Calculated properties

According to HSE06 + spin-orbit coupling, the InAlAs (81.25% In)/AlAsSb (81.25% Sb) interface on InAs(001) has a conduction band discontinuity ΔE_c (positive if higher in AlAs0.1875Sb0.8125) of 1.056 eV, a valence band discontinuity ΔE_v (positive if higher in In0.8125Al0.1875As) of -0.173 eV, a computed bandgap of In0.8125Al0.1875As of 0.589 eV and a computed bandgap of AlAs0.1875Sb0.8125 of 1.472 eV. According to HSE06 + spin-orbit coupling, the ZnSTe (81.25% Te)/ZnSeTe (68.75% Te) interface on ZnS0.1875Te0.8125(001) has a conduction band discontinuity ΔE_c (positive if higher in ZnSe0.3125Te0.6875) of -0.039 eV, a valence band discontinuity ΔE_v (positive if higher in ZnS0.1875Te0.8125) of 0.023 eV, a computed bandgap of ZnS0.1875Te0.8125 of 1.882 eV and a computed bandgap of ZnSe0.3125Te0.6875 of 1.866 eV. At the a dielectric-dependent hybrid + spin-orbit coupling level, the β-(Al0.375Ga0.625)2O3/β-(Al0.125Ga0.875)2O3 interface on β-Ga2O3(010) shows a conduction band discontinuity ΔE_c (positive if higher in β-(Al0.125Ga0.875)2O3) of -0.523 eV, a computed bandgap of β-(Al0.375Ga0.625)2O3 of 5.781 eV and a computed bandgap of β-(Al0.125Ga0.875)2O3 of 5.240 eV. According to HSE06 + spin-orbit coupling, the GaAsP (81.25% P)/GaPSb (18.75% Sb) interface on GaP(001) has a conduction band discontinuity ΔE_c (positive if higher in GaP0.8125Sb0.1875) of -0.126 eV, a valence band discontinuity ΔE_v (positive if higher in GaAs0.1875P0.8125) of -0.476 eV, a computed bandgap of GaAs0.1875P0.8125 of 2.042 eV and a computed bandgap of GaP0.8125Sb0.1875 of 1.440 eV. According to a dielectric-dependent hybrid + spin-orbit coupling, the β-Al1.25In0.25Ga0.5O3/β-Ga2O3 interface on β-Al0.75In0.25GaO3(001) has a conduction band discontinuity ΔE_c (positive if higher in β-Ga2O3) of -0.650 eV, a computed bandgap of β-Al1.25In0.25Ga0.5O3 of 5.922 eV and a computed bandgap of β-Ga2O3 of 5.039 eV. At the HSE06 + spin-orbit coupling level, the AlSb/GaAsSb (68.75% Sb) interface on InAs(001) shows a conduction band discontinuity ΔE_c (positive if higher in GaAs0.3125Sb0.6875) of -0.713 eV, a valence band discontinuity ΔE_v (positive if higher in AlSb) of -0.354 eV, a computed bandgap of AlSb of 1.419 eV and a computed bandgap of GaAs0.3125Sb0.6875 of 0.353 eV. According to HSE06 + spin-orbit coupling, the ZnMgS (6.25% Zn)/Zn0.875Mg0.125S0.5Te0.5 interface on GaAs(110) has a conduction band discontinuity ΔE_c (positive if higher in Zn0.875Mg0.125S0.5Te0.5) of -0.146 eV, a valence band discontinuity ΔE_v (positive if higher in Zn0.0625Mg0.9375S) of -2.006 eV, a computed bandgap of Zn0.0625Mg0.9375S of 4.372 eV and a computed bandgap of Zn0.875Mg0.125S0.5Te0.5 of 2.220 eV. According to HSE06 + spin-orbit coupling, the HgCdSe (50% Hg)/AlSb interface on InAs(110) (remark: this method failed a lab check: barrier for electrons) has a conduction band discontinuity ΔE_c (positive if higher in AlSb) of 1.616 eV. According to HSE06 + spin-orbit coupling, the In0.3125Ga0.6875As0.9375Sb0.0625/Al0.875Ga0.125As0.625Sb0.375 interface on In0.625Ga0.375P(001) has a conduction band discontinuity ΔE_c (positive if higher in Al0.875Ga0.125As0.625Sb0.375) of 0.540 eV, a valence band discontinuity ΔE_v (positive if higher in In0.3125Ga0.6875As0.9375Sb0.0625) of 0.084 eV, a computed bandgap of In0.3125Ga0.6875As0.9375Sb0.0625 of 0.749 eV and a computed bandgap of Al0.875Ga0.125As0.625Sb0.375 of 1.373 eV. According to HSE06 + spin-orbit coupling, the In0.0625Al0.25Ga0.6875Sb/In0.25Al0.75As0.25Sb0.75 interface on AlSb(001) has a conduction band discontinuity ΔE_c (positive if higher in In0.25Al0.75As0.25Sb0.75) of 0.289 eV, a valence band discontinuity ΔE_v (positive if higher in In0.0625Al0.25Ga0.6875Sb) of 0.308 eV, a computed bandgap of In0.0625Al0.25Ga0.6875Sb of 0.784 eV and a computed bandgap of In0.25Al0.75As0.25Sb0.75 of 1.382 eV. According to HSE06 + spin-orbit coupling, GaSb/In0.1875Ga0.8125Sb on Al0.0625Ga0.9375Sb(001) has a conduction band discontinuity ΔE_c (positive if higher in In0.1875Ga0.8125Sb) of -0.096 eV, a valence band discontinuity ΔE_v (positive if higher in GaSb) of -0.064 eV, a computed bandgap of GaSb of 0.585 eV and a computed bandgap of In0.1875Ga0.8125Sb of 0.425 eV. According to HSE06 + spin-orbit coupling, Al0.125Ga0.875As0.125Sb0.875/Al0.625Ga0.375As0.6875Sb0.3125 on InP(110) has a conduction band discontinuity ΔE_c (positive if higher in Al0.625Ga0.375As0.6875Sb0.3125) of 0.110 eV, a valence band discontinuity ΔE_v (positive if higher in Al0.125Ga0.875As0.125Sb0.875) of 0.689 eV, a computed bandgap of Al0.125Ga0.875As0.125Sb0.875 of 0.650 eV and a computed bandgap of Al0.625Ga0.375As0.6875Sb0.3125 of 1.449 eV.